First-principles data

Within BEEF-vdW on rev-vdW-DF2 geometries, an ordered monolayer of the carboxylic acid C9H18O2 (R-COOH → RCOO* + H*, R = octyl, H* on a surface anion) on bare monoclinic ZrO₂(001) substrate (3.73 molecules per nm², 1 per cell) (remark: this kind of calculation missed its lab check; such changes were mostly too negative; the surface may rebuild to a lower form; includes a rearrangement of the surface) is found to have a coating-induced work function change Δφ from the vacuum level shift under flat-band conditions of -1.59 eV.
An N atom (in C2H6NSb; bonded to 2 C and Sb) of the adsorbed product of the step O-Sb(NMe2)2* + H → O-Sb(NMe2)* + HNMe2 (earlier: Sb(NMe2)3 binds at O-H and loses NMe2 as HNMe2) on α-cristobalite SiO₂(101) with 4.9 Q³ silanols/nm² (coverage 0.61 per nm²) was studied in PBEsol ΔSCF on r2SCAN+rVV10 geometries (remark: its lab check passed, but had no case like this; the product may have lower forms; less sure, as electrons probably drifted into a level that the hole pulls down), where its N 1s binding energy (referenced to the vacuum level of the adsorbate-free surface, calibrated to one measured line) equals 403.89 eV.
Within LAK on r2SCAN geometries, an O atom (bonded to 1 In and 2 Ga at 1.86 to 2.11 Å) in amorphous In-Ga-Zn-O (In:Ga:Zn = 2:3:1) (defect-free, quenched sample 3) (remark: such values missed their lab check; a learned potential made the glass) is found to have a ¹⁷O quadrupolar coupling constant C_Q of 5.54 MHz.
the reaction Ti(CH3)2Cp2* → Ti(CH2)(CH3)Cp2* + H* on Si/Ti-terminated Ti5Si3(0001) was studied in harmonic transition-state theory on rev-vdW-DF2 (remark: this method missed its lab check on barriers; the program warned about an electronic state; only an estimate, as no saddle converged), where its log10 kf(200 °C) in s⁻¹ equals 9.0, its log10 kf(300 °C) in s⁻¹ equals 9.7, its log10 kf(400 °C) in s⁻¹ equals 10.2 and its log10 of the reactive sticking probability at 300 °C equals 0.0.
a-In-Ga-Zn-O (In:Ga:Zn = 1:2:1) containing an O_i defect was studied in HISS (remark: a learned potential made the glass; not checked against measurements; it may sooner change its charge at most sites; a lower hop is often missed), where its standard deviation over sites of the lowest single-hop barrier (charge 0, the O-O bond passes to another pair of O) equals 0.30 eV.
gaseous GaCl2(NiPr2) (name: dichloro(diisopropylamido)gallium) was studied in ωB97M-V without VV10//ωB97X-D3(BJ) (remark: not checked against measurements), where its electronic contribution to the mean static polarizability equals 20.4 Å^3.
Within RPBE on rescaled rev-vdW-DF2 geometries, inward diffusive transport of O at the mixed Si–Ti termination of TiSi(210) (axes b < c < a, the most weakly bound atom of an adsorbed layer of 5.1 O atoms/nm² (5 per cell), with the others left on the surface, from its most stable site up to 2.15 Å deep to that 2.15 to 4.3 Å deep) (remark: not checked against measurements; not the effective barrier, as the route passes a lower minimum that would trap the atom) is found to have an energy of the saddle point relative to the starting site, without zero-point energy of 1.29 eV.
a 4-layer stack of GaS in AbbA CaaC BccB CbbC stacking (sites lettered from the bottom, anions in capitals) was studied in HSE06 on r2SCAN+rVV10 geometries (remark: not checked against measurements), where its projected weight of the lowest-energy conduction band state on layer 1 from the bottom equals 10 %, its projected weight of the lowest-energy conduction band state on layer 2 from the bottom equals 27 %, its projected weight of the lowest-energy conduction band state on layer 3 from the bottom equals 43 % and its projected weight of the lowest-energy conduction band state on layer 4 from the bottom equals 20 %.
One He atom in amorphous GeSe (at one cell's bottleneck, in a ring of 11 Ge and 8 Se atoms, centred 2.29 Å from the nearest atom of the undisturbed glass, closest contact He to Ge 2.53 Å) was studied in r2SCAN on r2SCAN+rVV10 geometries (remark: not checked against measurements; a learned potential made the glass), where its energy barrier for permeation from the gas phase to the highest saddle point on the most favourable path through the glass equals 0.78 eV and its activation energy for diffusion, from the most stable site to the top of the easiest path through the glass equals 0.66 eV.
Within HSE06 on r2SCAN geometries, an O atom (bonded to 1 Ga and 3 Zn; 3.84 Å from the defect) at interstitial H (charge +1; as a hydroxyl; nearest metals Ga at 2.2 Å, Ga at 2.4 Å, Zn at 2.5 Å, Zn at 2.7 Å and Zn at 2.9 Å) in a-Ga-Zn-O (cation ratio Ga:Zn = 1:2) (remark: such values missed their lab check; a learned potential made the glass) is found to have a ¹⁷O quadrupolar coupling constant C_Q of -2.33 MHz.
Within r2SCAN + T-matrix and Boltzmann transport, C incorporated on the O sublattice in α-Ga₂O₃ in R-3c (charge -1, 1 unpaired electron, no free-carrier scattering, 1e20 defects/cm³, averaged over directions) (remark: this method missed its lab check on dopants that give free carriers; the defect's scattering is probably a little low; leaves out scattering by the defect's spin or reorientation; the change in the bonds probably reaches beyond the atoms calculated) is found to have a kL (T = 300 K, boundary scattering length 20 nm) of 5.69 W/m·K, a kL (T = 300 K, boundary scattering length 100 nm) of 8.76 W/m·K and a kL (T = 300 K, boundary scattering length 1000 nm) of 12.9 W/m·K.
Within r2SCAN, N incorporated on the O sublattice in ordered Hf₀.₅Zr₀.₅O₂ in Pc (on the O site with 1 Hf + 2 Zr neighbours at a mean 2.11 Å, net spin 0 μB at charge +3 and 1 μB at charge +2, in a metastable form at charge +2) (remark: it has rearranged away from the named sites; the host also self-traps holes; such energies were too low in their lab check) is found to have a vertical absorption energy for exciting a valence band electron to the defect at charge +3 of 4.22 eV.